Relaxed structures from a DFT study of CH3O adsorbed on Ru(10-15) precovered with 1.2 chd per nm²

They can include metastable forms and reference structures, such as a clean host or a free molecule. Learned potentials proposed many of the starting structures, and made any amorphous part.

A slab (C13H19ORu100), relaxed in rev-vdW-DF2 with the first 50 atoms held:
133
Lattice="14.2115 0 0 -6.4626 11.9131 0 0 0 25" pbc="T T F"
Ru 7.378 0.919 6
Ru 6.086 3.301 6
Ru 4.793 5.684 6
Ru 3.501 8.067 6
Ru 2.208 10.449 6
Ru 0.273 0.148 6.134
Ru -1.02 2.53 6.134
Ru -2.312 4.913 6.134
Ru -3.605 7.296 6.134
Ru -4.897 9.678 6.134
Ru 4.793 1.058 6.803
Ru 3.501 3.441 6.803
Ru 2.208 5.824 6.803
Ru 0.916 8.206 6.803
Ru -0.377 10.589 6.803
Ru 11.899 0.287 6.937
Ru 10.607 2.67 6.937
Ru 9.314 5.053 6.937
Ru 8.022 7.435 6.937
Ru 6.729 9.818 6.937
Ru 2.208 1.198 7.607
Ru 0.916 3.581 7.607
Ru -0.377 5.963 7.607
Ru -1.669 8.346 7.607
Ru -2.962 10.729 7.607
Ru 9.314 0.427 7.741
Ru 8.022 2.81 7.741
Ru 6.729 5.192 7.741
Ru 5.437 7.575 7.741
Ru 4.144 9.957 7.741
Ru -0.377 1.338 8.411
Ru -1.669 3.72 8.411
Ru -2.962 6.103 8.411
Ru -4.254 8.485 8.411
Ru -5.547 10.868 8.411
Ru 6.729 0.567 8.544
Ru 5.437 2.949 8.544
Ru 4.144 5.332 8.544
Ru 2.852 7.714 8.544
Ru 1.559 10.097 8.544
Ru 11.25 1.477 9.214
Ru 9.957 3.86 9.214
Ru 8.665 6.242 9.214
Ru 7.372 8.625 9.214
Ru 6.08 11.008 9.214
Ru 4.144 0.706 9.348
Ru 2.852 3.089 9.348
Ru 1.559 5.471 9.348
Ru 0.267 7.854 9.348
Ru -1.026 10.237 9.348
Ru 8.667 1.622 10.006
Ru 7.379 4.003 10.005
Ru 6.088 6.387 10.011
Ru 4.792 8.764 10.016
Ru 3.5 11.153 10.011
Ru 1.572 0.851 10.128
Ru 0.274 3.235 10.126
Ru -1.014 5.611 10.126
Ru -2.31 8 10.111
Ru -3.598 10.382 10.121
Ru 6.084 1.758 10.798
Ru 4.793 4.143 10.793
Ru 3.494 6.512 10.802
Ru 2.193 8.91 10.803
Ru 0.917 11.291 10.791
Ru 13.173 0.988 10.924
Ru 10.596 5.744 10.948
Ru 9.304 8.127 10.942
Ru 7.999 10.51 10.941
Ru 11.877 3.366 10.957
Ru 0.896 6.654 11.604
Ru 10.583 1.117 11.712
Ru 3.48 1.886 11.655
Ru 9.297 3.498 11.708
Ru 2.18 4.278 11.663
Ru 7.994 5.883 11.715
Ru 6.7 8.259 11.732
Ru -0.386 9.031 11.659
Ru 5.394 10.647 11.723
Ru -1.693 11.414 11.651
Ru 0.895 2.006 12.334
Ru -0.417 4.43 12.331
Ru -1.669 6.8 12.309
Ru -2.99 9.185 12.324
Ru -4.27 11.531 12.324
Ru 7.97 1.241 12.473
Ru 6.68 3.62 12.474
Ru 5.377 6.015 12.481
Ru 4.125 8.405 12.458
Ru 2.801 10.756 12.481
Ru 12.609 2.179 13.15
Ru 10.02 7.005 13.134
Ru 8.719 9.341 13.085
Ru 7.402 11.7 13.115
Ru 5.482 1.431 13.233
Ru 4.199 3.829 13.229
Ru 11.282 4.621 13.167
Ru 0.322 10.963 13.229
Ru 2.92 6.118 13.294
Ru 1.557 8.637 13.297
H 1.226 2.375 14.365
H 8.477 4.154 14.381
O 2.007 7.249 14.755
H 0.215 6.202 15.023
C 6.522 11.817 15.128
C 12.492 1.266 15.192
C -0.822 2.376 15.203
C 10.465 4.379 15.207
H 7.432 6.05 15.241
C -3.446 6.864 15.215
C 9.349 7.045 15.2
H 5.797 11.002 15.21
C 7.924 11.572 15.243
C 0.675 2.156 15.331
C 8.955 4.503 15.32
C -2.901 5.517 15.269
H 11.435 1.405 15.443
H -2.775 7.701 15.424
H 8.987 8.047 15.48
H 8.22 10.552 15.53
H 2.121 0.555 15.559
H -1.193 3.316 15.616
H 10.879 3.436 15.571
H -1.858 5.409 15.582
C 1.004 6.696 15.617
C 8.446 5.916 15.653
C 1.063 0.75 15.801
H 1.109 2.916 16.005
H 8.605 3.796 16.092
H 0.562 7.507 16.218
H 1.479 5.961 16.287
H 8.353 6.013 16.753
H 0.977 0.716 16.906

A slab (C13H19ORu100), relaxed in rev-vdW-DF2 with the first 50 atoms held:
133
Lattice="14.2115 0 0 -6.4626 11.9131 0 0 0 25" pbc="T T F"
Ru 7.378 0.919 6
Ru 6.086 3.301 6
Ru 4.793 5.684 6
Ru 3.501 8.067 6
Ru 2.208 10.449 6
Ru 0.273 0.148 6.134
Ru -1.02 2.53 6.134
Ru -2.312 4.913 6.134
Ru -3.605 7.296 6.134
Ru -4.897 9.678 6.134
Ru 4.793 1.058 6.803
Ru 3.501 3.441 6.803
Ru 2.208 5.824 6.803
Ru 0.916 8.206 6.803
Ru -0.377 10.589 6.803
Ru 11.899 0.287 6.937
Ru 10.607 2.67 6.937
Ru 9.314 5.053 6.937
Ru 8.022 7.435 6.937
Ru 6.729 9.818 6.937
Ru 2.208 1.198 7.607
Ru 0.916 3.581 7.607
Ru -0.377 5.963 7.607
Ru -1.669 8.346 7.607
Ru -2.962 10.729 7.607
Ru 9.314 0.427 7.741
Ru 8.022 2.81 7.741
Ru 6.729 5.192 7.741
Ru 5.437 7.575 7.741
Ru 4.144 9.957 7.741
Ru -0.377 1.338 8.411
Ru -1.669 3.72 8.411
Ru -2.962 6.103 8.411
Ru -4.254 8.485 8.411
Ru -5.547 10.868 8.411
Ru 6.729 0.567 8.544
Ru 5.437 2.949 8.544
Ru 4.144 5.332 8.544
Ru 2.852 7.714 8.544
Ru 1.559 10.097 8.544
Ru 11.25 1.477 9.214
Ru 9.957 3.86 9.214
Ru 8.665 6.242 9.214
Ru 7.372 8.625 9.214
Ru 6.08 11.008 9.214
Ru 4.144 0.706 9.348
Ru 2.852 3.089 9.348
Ru 1.559 5.471 9.348
Ru 0.267 7.854 9.348
Ru -1.026 10.237 9.348
Ru 8.671 1.621 10.008
Ru 7.379 4.003 10.007
Ru 6.086 6.387 10.012
Ru 4.794 8.766 10.013
Ru 3.501 11.154 10.01
Ru 1.57 0.849 10.124
Ru 0.273 3.238 10.128
Ru -1.014 5.611 10.125
Ru -2.309 7.999 10.112
Ru -3.597 10.383 10.12
Ru 6.086 1.76 10.791
Ru 4.786 4.129 10.803
Ru 3.483 6.527 10.802
Ru 2.206 8.908 10.792
Ru 0.914 11.291 10.8
Ru 13.172 0.986 10.924
Ru 10.597 5.743 10.948
Ru 9.296 8.126 10.944
Ru 8.002 10.514 10.941
Ru 11.878 3.365 10.958
Ru 2.184 4.271 11.611
Ru 10.584 1.116 11.714
Ru 3.486 1.894 11.656
Ru 9.297 3.5 11.708
Ru 7.987 5.877 11.722
Ru 0.905 6.655 11.65
Ru 6.699 8.262 11.733
Ru -0.398 9.036 11.652
Ru 5.404 10.651 11.719
Ru -1.692 11.416 11.651
Ru 0.899 2.016 12.328
Ru -0.411 4.429 12.33
Ru -1.672 6.802 12.312
Ru -2.987 9.185 12.318
Ru -4.269 11.528 12.325
Ru 7.972 1.236 12.474
Ru 6.655 3.628 12.483
Ru 5.417 6.026 12.453
Ru 4.084 8.367 12.484
Ru 2.799 10.772 12.475
Ru 12.614 2.181 13.149
Ru 10.021 7.008 13.133
Ru 8.72 9.344 13.085
Ru 7.408 11.706 13.116
Ru 5.491 1.435 13.231
Ru 11.292 4.624 13.165
Ru 1.614 8.586 13.234
Ru 0.316 10.963 13.235
Ru 4.215 3.768 13.294
Ru 2.861 6.233 13.293
H 1.255 2.399 14.318
H 8.526 4.144 14.427
O 3.389 4.913 14.804
C 6.557 11.842 15.142
C 12.528 1.292 15.202
C -0.786 2.402 15.187
C 10.521 4.407 15.222
C -3.418 6.895 15.203
C 9.375 7.061 15.204
H 5.834 11.028 15.242
C -6.251 11.599 15.237
C 0.713 2.184 15.294
C -2.856 5.554 15.259
H 7.473 6.046 15.252
C 9.01 4.514 15.354
H -2.754 7.739 15.401
H 2.163 0.587 15.515
H 11.475 1.433 15.469
H -1.804 5.464 15.544
H 9.007 8.061 15.483
H 8.263 10.583 15.528
H -1.149 3.347 15.595
H 10.948 3.472 15.59
C 8.487 5.926 15.671
C 1.109 0.783 15.771
H 4.989 5.874 15.764
H 1.158 2.955 15.947
C 4.08 5.297 16
H 8.681 3.816 16.143
H 4.36 4.389 16.557
H 3.407 5.913 16.615
H 8.389 6.035 16.77
H 1.039 0.762 16.877

A slab (C13H19ORu100), relaxed in rev-vdW-DF2 with the first 50 atoms held:
133
Lattice="14.2115 0 0 -6.4626 11.9131 0 0 0 25" pbc="T T F"
Ru 7.378 0.919 6
Ru 6.086 3.301 6
Ru 4.793 5.684 6
Ru 3.501 8.067 6
Ru 2.208 10.449 6
Ru 0.273 0.148 6.134
Ru -1.02 2.53 6.134
Ru -2.312 4.913 6.134
Ru -3.605 7.296 6.134
Ru -4.897 9.678 6.134
Ru 4.793 1.058 6.803
Ru 3.501 3.441 6.803
Ru 2.208 5.824 6.803
Ru 0.916 8.206 6.803
Ru -0.377 10.589 6.803
Ru 11.899 0.287 6.937
Ru 10.607 2.67 6.937
Ru 9.314 5.053 6.937
Ru 8.022 7.435 6.937
Ru 6.729 9.818 6.937
Ru 2.208 1.198 7.607
Ru 0.916 3.581 7.607
Ru -0.377 5.963 7.607
Ru -1.669 8.346 7.607
Ru -2.962 10.729 7.607
Ru 9.314 0.427 7.741
Ru 8.022 2.81 7.741
Ru 6.729 5.192 7.741
Ru 5.437 7.575 7.741
Ru 4.144 9.957 7.741
Ru -0.377 1.338 8.411
Ru -1.669 3.72 8.411
Ru -2.962 6.103 8.411
Ru -4.254 8.485 8.411
Ru -5.547 10.868 8.411
Ru 6.729 0.567 8.544
Ru 5.437 2.949 8.544
Ru 4.144 5.332 8.544
Ru 2.852 7.714 8.544
Ru 1.559 10.097 8.544
Ru 11.25 1.477 9.214
Ru 9.957 3.86 9.214
Ru 8.665 6.242 9.214
Ru 7.372 8.625 9.214
Ru 6.08 11.008 9.214
Ru 4.144 0.706 9.348
Ru 2.852 3.089 9.348
Ru 1.559 5.471 9.348
Ru 0.267 7.854 9.348
Ru -1.026 10.237 9.348
Ru 8.667 1.623 10.006
Ru 7.38 4.003 10.005
Ru 6.089 6.387 10.011
Ru 4.792 8.764 10.016
Ru 3.5 11.153 10.011
Ru 1.571 0.851 10.128
Ru 0.273 3.235 10.127
Ru -1.013 5.611 10.127
Ru -2.31 8.001 10.11
Ru -3.598 10.383 10.12
Ru 6.084 1.759 10.798
Ru 4.793 4.144 10.793
Ru 3.494 6.512 10.802
Ru 2.193 8.91 10.803
Ru 0.917 11.291 10.791
Ru 13.173 0.988 10.924
Ru 10.595 5.744 10.947
Ru 9.304 8.129 10.942
Ru 7.999 10.511 10.942
Ru 11.877 3.367 10.958
Ru 0.896 6.655 11.604
Ru 10.583 1.117 11.711
Ru 3.48 1.887 11.655
Ru 9.297 3.498 11.709
Ru 2.18 4.278 11.663
Ru 7.995 5.884 11.715
Ru 6.7 8.259 11.732
Ru -0.386 9.032 11.659
Ru 5.395 10.648 11.723
Ru -1.693 11.415 11.651
Ru 0.895 2.006 12.334
Ru -0.417 4.431 12.332
Ru -1.668 6.8 12.308
Ru -2.989 9.188 12.322
Ru -4.27 11.533 12.324
Ru 7.97 1.242 12.473
Ru 6.68 3.62 12.475
Ru 5.377 6.015 12.481
Ru 4.125 8.406 12.458
Ru 2.801 10.756 12.481
Ru 12.607 2.181 13.149
Ru 10.023 7.011 13.132
Ru 8.718 9.341 13.085
Ru 7.399 11.702 13.117
Ru 5.482 1.432 13.234
Ru 4.199 3.829 13.229
Ru 11.279 4.626 13.167
Ru 0.322 10.963 13.229
Ru 2.92 6.119 13.294
Ru 1.557 8.637 13.297
H 1.217 2.379 14.372
H 8.463 4.223 14.388
O 2.009 7.249 14.756
H 0.219 6.197 15.023
C 6.492 11.847 15.125
C 12.47 1.299 15.193
C -0.834 2.401 15.203
C 10.458 4.416 15.211
C -3.43 6.899 15.205
C 9.366 7.094 15.201
H 5.761 11.038 15.199
C 0.661 2.169 15.338
C 8.949 4.557 15.328
C -2.898 5.547 15.263
H 7.44 6.119 15.279
C 7.89 11.59 15.252
H 11.415 1.446 15.444
H -2.749 7.731 15.404
H 9.018 8.102 15.477
H 8.174 10.569 15.543
H 2.092 0.558 15.582
H -1.199 3.346 15.609
H 10.863 3.472 15.581
H -1.855 5.431 15.573
C 1.007 6.694 15.617
C 8.46 5.975 15.672
C 1.034 0.762 15.814
H 1.098 2.929 16.011
H 8.591 3.85 16.097
H 0.562 7.505 16.216
H 1.483 5.962 16.288
H 8.388 6.072 16.773
H 0.938 0.732 16.919
